DFT results

[DFT (PBEsol)] α-cristobalite SiO2(101) with 4.9 single silanols per nm², band of the umbrella of CH3 bonded to C (one mode per cell) at the reacting site after the step O-MoCl4* + BEt3 → O-MoEtCl3* + BEt2Cl (earlier: MoCl5 binds at O-H and loses Cl as HCl), 1.6 nm² cell (remark: not checked against measurements; the product may have lower forms): infrared band strength per cell for out-of-plane polarisation = 11 km/mol